At the LC-ωPBE-D3(BJ)/SMD//B3LYP-D4 level, the aqueous-phase reaction of Al(OH)₂(NHAlF₂(H₂O))(H₂O) with H₂O to give Al(OH)₂(NH₂)(H₂O) and AlF₂(OH)(H₂O) (un-ionized molecules at 1 M in pure water, without explicit solvation) (remark: checked against only a few measurements) shows a reaction Gibbs energy ΔrG at 25 °C of -26.4 kJ/mol.

According to DLPNO-CCSD(T)/CBS//B3LYP-D4 plus ωB97M-V/SMD solvation, H₂O + GeF₂(OH)(GeH₃) → GeH₄ + GeF₂(OH)₂ (in water) (un-ionized molecules at 1 M in pure water, without explicit solvation) (remark: checked against only a few measurements) has a reaction Gibbs energy ΔrG at 25 °C of 15.1 kJ/mol.

At the ωB97M-V/C-PCM//B3LYP-D4 level, CH₃C(O)OOH + Si(OH)₃(PH₂) → CH₃COOH + Si(OH)₃(OPH₂) (in water) (un-ionized molecules at 1 M in pure water, without explicit solvation) (remark: checked against only a few measurements) shows a reaction Gibbs energy ΔrG at 25 °C of -411.1 kJ/mol.

According to PBE0-D3(BJ)/SMD//B3LYP-D4, the aqueous reaction H2O + C2H8O2Si2 (SMILES O[Si]1(O)C[SiH2]C1) → Si(OH)3(CH2SiH2CH3) (un-ionized molecules at 1 M in pure water, without explicit solvation) (remark: checked against only a few measurements) has a reaction Gibbs energy ΔrG at 25 °C of -143.6 kJ/mol.

At the ωB97M-V/C-PCM//B3LYP-D4 level, the aqueous reaction H2O2 + H16GeOSi9 (SMILES [OH][Ge]12[SiH2][SiH]3[SiH2][SiH]([SiH2][SiH]([SiH2]3)[SiH2]1)[SiH2]2) → H2O + H16GeO2Si9 (SMILES [OH][Ge]12[O][SiH2][SiH]3[SiH2][SiH]([SiH2][SiH]([SiH2]3)[SiH2]1)[SiH2]2) (un-ionized molecules at 1 M in pure water, without explicit solvation) (remark: checked against only a few measurements) shows a reaction Gibbs energy ΔrG at 25 °C of -421.9 kJ/mol.

At the ωB97M-V/SMD//B3LYP-D4 level, the aqueous reaction NH2OH + GeH2(SiH3)2 → GeH(ONH2)(SiH3)2 + H2 (undissociated molecules at 1 mol/L in pure water, no explicit solvent) (remark: checked against only a few measurements) shows a reaction Gibbs energy ΔrG at 25 °C of 15.7 kJ/mol and an electronic energy difference ΔEel (products minus reactants) of 18.0 kJ/mol.

At the DLPNO-CCSD(T)/CBS//B3LYP-D4 plus ωB97M-V/SMD solvation level, the aqueous reaction HCl + Hf(OH)3(OHfF3) → HfF3Cl + Hf(OH)4 (undissociated molecules at 1 mol/L in pure water, no explicit solvent) (remark: checked against only a few measurements) shows a reaction Gibbs energy ΔrG at 25 °C of 2.7 kJ/mol.

At the PBE0-D3(BJ)/SMD//B3LYP-D4 level, HOCl + SiH₃(GeH₃) → HCl + GeH₂(OH)(SiH₃) (in water) (un-ionized molecules at 1 M in pure water, without explicit solvation) (remark: checked against only a few measurements) shows a reaction Gibbs energy ΔrG at 25 °C of -262.6 kJ/mol.

At the ωB97M-V/C-PCM//B3LYP-D4 level, the aqueous-phase reaction of Ga(OH)₂(NHGaCl₂(H₂O))(H₂O) with HF to give Ga(OH)₂(NH₂)(H₂O) and GaFCl₂(H₂O) (un-ionized molecules at 1 M in pure water, without explicit solvation) (remark: checked against only a few measurements) shows a reaction Gibbs energy ΔrG at 25 °C of -27.8 kJ/mol.

At the r²SCAN-D4/SMD//B3LYP-D4 level, HF + Zr(OH)(OSiH₃)₃ → SiH₃(OH) + ZrF(OH)(OSiH₃)₂ (in water) (un-ionized molecules at 1 M in pure water, without explicit solvation) (remark: checked against only a few measurements; the continuum hydrates HF too weakly) shows a reaction Gibbs energy ΔrG at 25 °C of -37.4 kJ/mol.

According to LC-ωPBE-D3(BJ)/SMD//B3LYP-D4, HCl + Al(OH)₂(AsH₂)(H₂O) → AsH₃ + AlCl(OH)₂(H₂O) (in water) (un-ionized molecules at 1 M in pure water, without explicit solvation) (remark: checked against only a few measurements) has a reaction Gibbs energy ΔrG at 25 °C of -117.4 kJ/mol.

At the LC-ωPBE-D3(BJ)/SMD//B3LYP-D4 level, the aqueous-phase reaction between H₂O and Si(OH)₃(Ge(GeH₃)₃) producing Si(OH)₄ and GeH(GeH₃)₃ (un-ionized molecules at 1 M in pure water, without explicit solvation) (remark: checked against only a few measurements) shows a reaction Gibbs energy ΔrG at 25 °C of -88.9 kJ/mol.

According to ωB97M-V/C-PCM//B3LYP-D4, the aqueous reaction HF + SiF3(SiH2OH) → SiF4 + SiH3(OH) (undissociated molecules at 1 mol/L in pure water, no explicit solvent) (remark: checked against only a few measurements) has a reaction Gibbs energy ΔrG at 25 °C of -143.5 kJ/mol.

According to ωB97M-V/SMD//B3LYP-D4, HBr + Zn(OH)(SH)(H₂O)₂ → H₂S + ZnBr(OH)(H₂O)₂ (in water) (un-ionized molecules at 1 M in pure water, without explicit solvation) (remark: checked against only a few measurements) has a reaction Gibbs energy ΔrG at 25 °C of -71.1 kJ/mol and an electronic energy difference ΔEel (products minus reactants) of -72.8 kJ/mol.

At the ωB97M-V/C-PCM//B3LYP-D4 level, H₂O + Ge(OH)₂(GeH₃)(OGeH₃) → GeH₃(OH) + Ge(OH)₃(GeH₃) (in water) (un-ionized molecules at 1 M in pure water, without explicit solvation) (remark: checked against only a few measurements) shows a reaction Gibbs energy ΔrG at 25 °C of -2.5 kJ/mol.

According to ωB97M-V/C-PCM//B3LYP-D4, SiF₃(CH₂Cl) + H₂O → CH₃Cl + SiF₃(OH) (in water) (un-ionized molecules at 1 M in pure water, without explicit solvation) (remark: checked against only a few measurements) has a reaction Gibbs energy ΔrG at 25 °C of -118.5 kJ/mol.

According to DLPNO-CCSD(T)/CBS//B3LYP-D4 plus ωB97M-V/SMD solvation, CH₃C(O)OOH + GeF(OH)(GeH₃)₂ → CH₃COOH + GeF(OH)(GeH₃)(OGeH₃) (in water) (un-ionized molecules at 1 M in pure water, without explicit solvation) (remark: checked against only a few measurements) has a reaction Gibbs energy ΔrG at 25 °C of -383.8 kJ/mol.

At the DLPNO-CCSD(T)/CBS//B3LYP-D4 plus ωB97M-V/SMD solvation level, HF + Ti(OH)(OSiH₃)₃ → SiH₃(OH) + TiF(OH)(OSiH₃)₂ (in water) (un-ionized molecules at 1 M in pure water, without explicit solvation) (remark: checked against only a few measurements; the continuum hydrates HF too weakly) shows a reaction Gibbs energy ΔrG at 25 °C of -24.0 kJ/mol.

At the r²SCAN-D4/SMD//B3LYP-D4 level, HF + SiF₃(CH₂NH₂) → CH₃(NH₂) + SiF₄ (in water) (un-ionized molecules at 1 M in pure water, without explicit solvation) (remark: checked against only a few measurements; the continuum hydrates HF too weakly) shows a reaction Gibbs energy ΔrG at 25 °C of -124.6 kJ/mol.

At the r²SCAN-D4/SMD//B3LYP-D4 level, the aqueous reaction SiF3(CH=CH2) + HF → CH2(=CH2) + SiF4 (un-ionized molecules at 1 M in pure water, without explicit solvation) (remark: checked against only a few measurements; the continuum hydrates HF too weakly) shows a reaction Gibbs energy ΔrG at 25 °C of -109.7 kJ/mol.

At the DLPNO-CCSD(T)/CBS//B3LYP-D4 plus ωB97M-V/SMD solvation level, the aqueous reaction C2H12O4Si4 (SMILES C[Si]1(C)O[SiH2]O[SiH2]O[SiH2]O1) + HF → SiF(CH3)2(OSiH2OSiH2OSiH2OH) (undissociated molecules at 1 mol/L in pure water, no explicit solvent) (remark: checked against only a few measurements; the continuum hydrates HF too weakly) shows a reaction Gibbs energy ΔrG at 25 °C of -3.7 kJ/mol.

According to DLPNO-CCSD(T)/CBS//B3LYP-D4 plus ωB97M-V/SMD solvation, the aqueous-phase conversion of CH₃COOH and Ti(OH)₃(OTi(OH)₃) to Ti(OH)₃(OC(O)(CH₃)) and Ti(OH)₄ (un-ionized molecules at 1 M in pure water, without explicit solvation) (remark: checked against only a few measurements) has a reaction Gibbs energy ΔrG at 25 °C of 32.7 kJ/mol.

According to ωB97M-V/SMD//B3LYP-D4, HF + Ge(OH)(OGeH₃)₃ → GeH₃(OH) + GeF(OH)(OGeH₃)₂ (in water) (un-ionized molecules at 1 M in pure water, without explicit solvation) (remark: checked against only a few measurements; the continuum hydrates HF too weakly) has a reaction Gibbs energy ΔrG at 25 °C of -26.8 kJ/mol and an electronic energy difference ΔEel (products minus reactants) of -14.8 kJ/mol.

According to DLPNO-CCSD(T)/CBS//B3LYP-D4 plus ωB97M-V/SMD solvation, S(O)₂(OH)(OOH) + GeH(OH)(SiH₃)₂ → H₂SO₄ + GeH(OH)(SiH₃)(OSiH₃) (in water) (un-ionized molecules at 1 M in pure water, without explicit solvation) (remark: checked against only a few measurements) has a reaction Gibbs energy ΔrG at 25 °C of -474.1 kJ/mol.